Calculations on Rb2MnO4 in Pnma with r2SCAN+U shifted to the HSE06 gap yield a n∞ of 1.84, an optical permittivity ε_opt of 3.40, a refractive index n (λ = 589 nm) of 2.01, a long-wavelength birefringence of 0.036, a Δn(589 nm) of 0.108 and a threshold energy for direct absorption of 1 per micrometer of 2.09 eV.

With r2SCAN shifted to the HSE06 gap, we obtain for Cu₂ZrTeS₂ in C2/m a n∞ of 3.21, an optical permittivity ε_opt of 10.3, a refractive index n (λ = 589 nm) of 3.39, a long-wavelength birefringence of 0.558, a Δn(589 nm) of 0.466 and a threshold energy for direct absorption of 1 per micrometer of 0.96 eV.

Calculations on K₈Sb₂Se in Immm with r2SCAN+rVV10 shifted to the HSE06 gap yield a n∞ of 2.35, an optical permittivity ε_opt of 5.51, a refractive index n (λ = 589 nm) of 2.78, a long-wavelength birefringence of 0.050, a Δn(589 nm) of 0.243 and a threshold energy for direct absorption of 1 per micrometer of 1.34 eV.

With r2SCAN+rVV10 shifted to the HSE06 gap, we obtain for Li₂PbRuCl₈ in P1̄ a n∞ of 2.18, an optical permittivity ε_opt of 4.76, a refractive index n (λ = 589 nm) of 2.02, a long-wavelength birefringence of 0.331, a Δn(589 nm) of 0.657 and a threshold energy for direct absorption of 1 per micrometer of 1.56 eV.

With r2SCAN shifted to the HSE06 gap, we obtain for BaZrSiO₅ in C2/c a n∞ of 1.83, an optical permittivity ε_opt of 3.35, a refractive index n (λ = 589 nm) of 1.86, a long-wavelength birefringence of 0.080, a Δn(589 nm) of 0.087 and a Vd of 45.

Calculations on Fr2NaYCl6 in Fm-3m with r2SCAN+rVV10 shifted to the HSE06 gap yield a n∞ of 1.70, an optical permittivity ε_opt of 2.89, a refractive index n (λ = 589 nm) of 1.72, a Vd of 46, a threshold energy for direct absorption of 1 per micrometer of 6.67 eV and a calculated absorption onset relative to the band gap of 0.14 eV.

With r2SCAN+rVV10 shifted to the HSE06 gap, we obtain for CaBiSe₂F in P4/nmm a n∞ of 3.73, an optical permittivity ε_opt of 13.9, a refractive index n (λ = 589 nm) of 4.41, a long-wavelength birefringence of 1.358, a Δn(589 nm) of 1.841 and a threshold energy for direct absorption of 1 per micrometer of 1.00 eV.

With r2SCAN shifted to the HSE06 gap, we obtain for K₂Ni₃S₄ in Fddd a n∞ of 2.43, an optical permittivity ε_opt of 5.90, a refractive index n (λ = 589 nm) of 2.69, a long-wavelength birefringence of 0.135, a Δn(589 nm) of 0.092 and a threshold energy for direct absorption of 1 per micrometer of 2.56 eV.